We ran HSE06 on BiAl(BO3)2 (C2) and found that its electronic permittivity is 2.74, its lowest optical vibration at Γ is 112 cm⁻¹ and its highest vibration at Γ, with the longitudinal shift is 1519 cm⁻¹.
We ran r²SCAN on SrPbO3 (R3c) and found that its electronic permittivity is 5.74, its lowest optical vibration at Γ is 102 cm⁻¹, its highest vibration at Γ, with the longitudinal shift is 616 cm⁻¹, its lowest polar vibration is 102 cm⁻¹ and its static birefringence is 1.38.
We ran r²SCAN on Sr₄Re₇O₂₈Cl (P1, triclinic) and found that its electronic permittivity is 2.59, its lowest optical vibration at Γ is 20 cm⁻¹ and its highest vibration at Γ, with the longitudinal shift is 1033 cm⁻¹.
We ran r²SCAN on NaBaP (P6₃/mmc, hexagonal) and found that its electronic permittivity is 7.59.
We ran r²SCAN on PbICl (lead chloroiodide) (R3̄m, rhombohedral) and found that its electronic permittivity is 4.96.
When NaAuS (Cmcm, orthorhombic) is calculated with r²SCAN, the electronic permittivity is 5.20.
When KCuThTe3 (Cmcm) is calculated with r²SCAN, the electronic permittivity is 6.86, the lowest optical vibration at Γ is 28 cm⁻¹ and the highest vibration at Γ, with the longitudinal shift is 173 cm⁻¹.
We ran r²SCAN on NaDyTi₂O₆ (Pmc2₁, orthorhombic) and found that its electronic permittivity is 5.28, its lowest optical vibration at Γ is 114 cm⁻¹, its highest vibration at Γ, with the longitudinal shift is 865 cm⁻¹ and its mean frequency of the polar vibrations is 186 cm⁻¹.